amorphous In-Ga-O with In:Ga = 3:1, In atom (bonded to 5 O; to 4 O without the defect; 2.71 Å from the defect) at an O vacancy holding two H (charge +2; as one H on metal and a hydroxyl; the missing O was bonded to 2 In and 2 Ga; nearest metals Ga at 1.8 Å, In at 2.4 Å, Ga at 2.4 Å, In at 2.4 Å and Ga at 3.4 Å) | HSE06 on r2SCAN geometries (remark: such values missed their lab check, which had only other elements; a learned potential made the glass) | quadrupole coupling constant C_Q of ¹¹⁵In -404 MHz